| crystal | symmetry | theory | result |
|---|---|---|---|
| Cs3BiO4 | P-1, no. 2 | DFT-r2SCAN | minimum bismuth–oxygen bond distance d_min 2.03 Å; minimum cesium–oxygen bond distance d_min 2.91 Å |
| Cs2KBr3 | P-3m1, no. 164 | r²SCAN+rVV10 | minimum potassium–bromine bond distance d_min 3.33 Å; minimum cesium–bromine bond distance d_min 3.58 Å |
| Y3Ag2Al4 | C2/m, no. 12 | DFT-r2SCAN | nearest-neighbour Al–Al distance 2.64 Å; minimum silver–aluminum bond distance d_min 2.65 Å; minimum yttrium–aluminum bond distance d_min 3.05 Å |
| HfTiCoNi | F-43m, no. 216 | DFT-r2SCAN | minimum hafnium–cobalt bond distance d_min 2.67 Å; minimum hafnium–nickel bond distance d_min 2.67 Å; minimum titanium–cobalt bond distance d_min 2.67 Å |
| Chevrel-phase MnMo6Se8 | R-3 | DFT-r2SCAN | minimum manganese–selenium bond distance d_min 2.49 Å; minimum molybdenum–selenium bond distance d_min 2.54 Å |
| NaCd2AlS4 | I-42m | DFT-r2SCAN | minimum aluminum–sulfur bond distance d_min 2.25 Å; minimum cadmium–sulfur bond distance d_min 2.55 Å; minimum sodium–sulfur bond distance d_min 2.72 Å |
| C14H12BrClN2O4 | P21 | r²SCAN+rVV10 | minimum carbon–bromine bond distance d_min 1.90 Å |
| Mg2In3TiS8 | R-3m, no. 166 | DFT-r2SCAN | minimum magnesium–sulfur bond distance d_min 2.45 Å; minimum titanium–sulfur bond distance d_min 2.53 Å; minimum indium–sulfur bond distance d_min 2.60 Å |
| Nb2Mn3Ge | P63/mmc | DFT-r2SCAN | nearest-neighbour Mn–Mn distance 2.41 Å; minimum manganese–germanium bond distance d_min 2.53 Å; minimum niobium–manganese bond distance d_min 2.92 Å |
| C20H18 | C2 | r²SCAN+rVV10 | minimum carbon–hydrogen bond distance d_min 1.08 Å; nearest-neighbour C–C distance 1.34 Å |
| CaSiAs2 | C2/c, no. 15 | DFT-r2SCAN | minimum silicon–arsenic bond distance d_min 2.33 Å; minimum calcium–arsenic bond distance d_min 2.95 Å |
| C10H14NO5P | P21 | r²SCAN+rVV10 | minimum hydrogen–oxygen bond distance d_min 1.00 Å; minimum hydrogen–nitrogen bond distance d_min 1.02 Å; minimum carbon–hydrogen bond distance d_min 1.08 Å; minimum carbon–oxygen bond distance d_min 1.23 Å; nearest-neighbour C–C distance 1.39 Å; minimum phosphorus–oxygen bond distance d_min 1.50 Å |
| Y5AgIn4 | P4/mmm, no. 123 | DFT-r2SCAN | minimum yttrium–silver bond distance d_min 3.12 Å; minimum yttrium–indium bond distance d_min 3.25 Å |
| K2TlAcO4 | P2/m | DFT-r2SCAN | minimum thallium–oxygen bond distance d_min 2.36 Å; minimum actinium–oxygen bond distance d_min 2.50 Å; minimum potassium–oxygen bond distance d_min 2.72 Å |
| Na6O(AsO4)Br | F-43m, no. 216 | DFT-r2SCAN | minimum arsenic–oxygen bond distance d_min 1.70 Å; minimum sodium–oxygen bond distance d_min 2.24 Å; minimum sodium–bromine bond distance d_min 3.38 Å |
| TaNbMo2B4 | Amm2, no. 38 | DFT-r2SCAN | nearest-neighbour B–B distance 1.86 Å; minimum molybdenum–boron bond distance d_min 2.35 Å; minimum tantalum–boron bond distance d_min 2.36 Å; minimum niobium–boron bond distance d_min 2.37 Å |
| KNaRuCl6 | P-31c, no. 163 | r²SCAN+rVV10 | minimum ruthenium–chlorine bond distance d_min 2.34 Å; minimum sodium–chlorine bond distance d_min 2.76 Å; minimum potassium–chlorine bond distance d_min 3.06 Å |
| PdAuSb4 | P2_1/c, no. 14 | DFT-r2SCAN | minimum palladium–antimony bond distance d_min 2.69 Å; minimum gold–antimony bond distance d_min 2.78 Å |
| CaMgIrSn | Cmc2_1, no. 36 | DFT-r2SCAN | minimum magnesium–iridium bond distance d_min 2.70 Å; minimum iridium–tin bond distance d_min 2.72 Å; minimum calcium–iridium bond distance d_min 2.89 Å |
| CaV5O7 | P21/m | r²SCAN+U | minimum vanadium–oxygen bond distance d_min 1.93 Å; minimum calcium–oxygen bond distance d_min 2.29 Å |
| Ba2SrSiO | P4/mmm | r²SCAN+rVV10 | minimum strontium–oxygen bond distance d_min 2.55 Å; minimum barium–oxygen bond distance d_min 2.65 Å; minimum barium–silicon bond distance d_min 3.68 Å |
| Na2ZnBe2O4 | C2/m, no. 12 | DFT-r2SCAN | minimum beryllium–oxygen bond distance d_min 1.59 Å; minimum zinc–oxygen bond distance d_min 2.03 Å; minimum sodium–oxygen bond distance d_min 2.42 Å |
| ScZr4Zn | P4/mmm, no. 123 | DFT-r2SCAN | minimum zirconium–zinc bond distance d_min 2.90 Å; nearest-neighbour Zr–Zr distance 3.17 Å; nearest-neighbour Sc–Sc distance 3.25 Å |
| Ba3Au3Sn8 | C2/m, no. 12 | DFT-r2SCAN | minimum gold–tin bond distance d_min 2.71 Å; nearest-neighbour Sn–Sn distance 2.92 Å; minimum barium–tin bond distance d_min 3.50 Å |
| La3Co2Zn2 | C2/m, no. 12 | DFT-r2SCAN | nearest-neighbour Co–Co distance 2.25 Å; minimum cobalt–zinc bond distance d_min 2.61 Å; minimum lanthanum–cobalt bond distance d_min 2.94 Å |
| MgNbZnIn | Pmmm, no. 47 | DFT-r2SCAN | minimum magnesium–zinc bond distance d_min 2.92 Å; minimum niobium–indium bond distance d_min 2.92 Å |
| NbCoPd | Cmcm, no. 63 | DFT-r2SCAN | minimum niobium–cobalt bond distance d_min 2.55 Å; minimum cobalt–palladium bond distance d_min 2.68 Å |
| HfNbFeSi2 | C2/m, no. 12 | DFT-r2SCAN | minimum iron–silicon bond distance d_min 2.22 Å; minimum hafnium–silicon bond distance d_min 2.66 Å; minimum niobium–silicon bond distance d_min 2.66 Å |
| UO2Cl2·H2O | P21/m | r²SCAN+rVV10 | minimum oxygen–hydrogen bond distance d_min 0.97 Å; minimum uranium–oxygen bond distance d_min 1.75 Å; minimum hydrogen–chlorine bond distance d_min 2.43 Å |
| Sr8Sb4OF2 | I4/mmm, no. 139 | r²SCAN+rVV10 | minimum strontium–oxygen bond distance d_min 2.45 Å; minimum strontium–fluorine bond distance d_min 2.47 Å; minimum strontium–antimony bond distance d_min 3.31 Å; minimum antimony–fluorine bond distance d_min 3.34 Å |
| Y4Ru3Cu | P4/mmm, no. 123 | DFT-r2SCAN | minimum yttrium–ruthenium bond distance d_min 2.93 Å; minimum yttrium–copper bond distance d_min 2.97 Å |
| NaCa5O6 | C2/m | DFT-r2SCAN | minimum calcium–oxygen bond distance d_min 2.32 Å; minimum sodium–oxygen bond distance d_min 2.47 Å |